Computed values

Calculations on substitutional Ca on the Mo site (CaMo) in cubic perovskite BaMoO3 (space group Pm-3m) (1 out of 8) with r2SCAN meta-GGA (remark: doubtful) yield a substitution energy E_sub of -2.41 eV.
Calculations on a neutral Zr vacancy (VZr) (next to 4 Au, 4 In and 4 Zr) in Zr3Au2In (space group P4/mmm) (supercell size: 24 atoms) with r2SCAN meta-GGA yield a DOS within ~0.4 eV of EF of 0.906 states/eV per atom.
Calculations on Pd7GaAs2 (space group I4/mmm) with GGA-PBEsol yield a volume of 15.5 Å^3/atom.
Calculations on ordered ScAs0.5Sb0.5 (space group C2/m) with WC yield a computed band gap Eg of 0.00 eV.
With HSE12s, we obtain for the (100) Mg4Zr5 surface (space group I4/mmm) (4.7 Å thick) a DOS within ~0.2 eV of EF of 0.816 states/eV per atom.
Calculations on a neutral Ca-on-Ni antisite in CaPdNi3B (space group P6/mmm) (36-atom cell, from the pure elements) with GGA-PBEsol yield a formation energy E_f of 2.22 eV.
Calculations on substitutional Ta on the Y site (TaY) in YPt2Cu (space group I4/mmm) (1 out of 8) with r²SCAN+SOC yield a DOS within ~0.4 eV of EF of 0.333 states/eV per atom.
Calculations on a slab model of the (100) surface of CuNiO2 (film thickness ~7 Å, plane indexed on the ordered lattice, Li replacing the outermost Cu atoms) with r2SCAN meta-GGA (remark: doubtful) yield a computed band gap Eg of 0.00 eV.
Calculations on the (001) pyrite-type palladium pernitride surface (4.8 Å thick) with HSE06 hybrid DFT (remark: doubtful: it includes the strain energy of another functional's geometry) yield a surface energy of -1.08 J/m².
Calculations on Na3Ca3Sb2Bi (space group P-62m) with HSE06 hybrid DFT yield a me* of 0.13 mₑ.
Calculations on substitutional Cr on the Ag site (CrAg) in L12 Ag3In (1 out of 24) with HSE06 hybrid DFT yield a substitution energy E_sub of 0.24 eV.
Calculations on the (110) PtCu2Al surface (space group F-43m) (8.4 Å thick) with EAM (force field) yield a surface energy of 1.60 J/m².
Calculations on the (110) BaCa2Sn surface (space group Cmcm) (9.5 Å thick) with GGA-PBEsol yield a surface energy of 0.69 J/m².
Calculations on Ti2PdSi2 (space group P4/mbm) with HSE06 hybrid DFT yield a DOS within ~0.2 eV of EF of 0.341 states/eV per atom.
With r2SCAN meta-GGA, we obtain for the (001) La2Ni3Si2 surface (space group C2/m) (17.8 Å thick) a DOS within ~0.2 eV of EF of 0.679 states/eV per atom.
Calculations on NbWCrMn (space group F-43m) with SOGGA yield a DOS within ~0.4 eV of EF of 0.586 states/eV per atom.